First-principles data

According to r2SCAN meta-GGA, In4Cu7Pd in P-3m1 has an electronic DOS in a window of about ±0.4 eV centered on the Fermi energy of 0.222 states/eV per atom.
According to DFT (PBEsol), MoTiN in F222 has an electronic DOS in a window of about ±0.4 eV centered on the Fermi energy of 0.605 states/eV per atom and an E − E(Imma ordering) of 11.97 meV per atom.
According to r2SCAN meta-GGA, ZrWS4 in Pc (on the lattice of ZrWSe4) has an electronic DOS in a window of about ±0.4 eV centered on the Fermi energy of 0.499 states/eV per atom.
According to DFT (PBE), Co9NbTaTi in P4mm (+2% biaxial strain in the (001) plane) has an electronic DOS in a window of about ±0.4 eV centered on the Fermi energy of 1.243 states/eV per atom, an energy difference ΔE with respect to the unstrained lattice of 9.875 meV per atom and an average in-plane stress (tensile positive) of 6.513 GPa.
According to TPSS, HfCo6Ge4Si2 in P-6m2 has an electronic DOS in a window of about ±0.4 eV centered on the Fermi energy of 0.610 states/eV per atom.
According to r2SCAN+rVV10, Sn3C2Ge in Pm has an electronic DOS in a window of about ±0.4 eV centered on the Fermi energy of 0.088 states/eV per atom.
According to DFT (PBEsol), Al9PdRhEu in P-6m2 has an electronic DOS in a window of about ±0.4 eV centered on the Fermi energy of 0.514 states/eV per atom, a spin polarization ratio near the Fermi energy of 44.55 % and a max. atomic spin moment ms of 6.615 μ_B.
According to DFT (PBE), NiCo3Si8 in R-3m (+2% biaxial strain in the (10-10) plane) has an electronic DOS in a window of about ±0.4 eV centered on the Fermi energy of 0.291 states/eV per atom, an energy difference ΔE with respect to the unstrained lattice of 8.605 meV per atom and an average in-plane stress (tensile positive) of 5.256 GPa.
According to PBE+D2, SbBN2 in P-62m has an electronic DOS in a window of about ±0.4 eV centered on the Fermi energy of 0.367 states/eV per atom.
According to DFT (PBEsol), Al2Pt9Ge in P-3m1 (on the lattice of Ni9Al2Ge) has an electronic DOS in a window of about ±0.4 eV centered on the Fermi energy of 0.288 states/eV per atom.
At the DFT (PBEsol) level, NbTaC2 in P-6 (-3% biaxial strain in the (10-10) plane, other dimensions held) shows an electronic DOS in a window of about ±0.4 eV centered on the Fermi energy of 0.564 states/eV per atom, an energy difference ΔE with respect to the unstrained lattice of 46.16 meV per atom and an average in-plane stress (tensile positive) of -21.05 GPa.
According to DFT-LDA, W2ThLaB8 in Amm2 (+0.75% biaxial strain in the (001) plane) has an electronic DOS in a window of about ±0.4 eV centered on the Fermi energy of 0.255 states/eV per atom.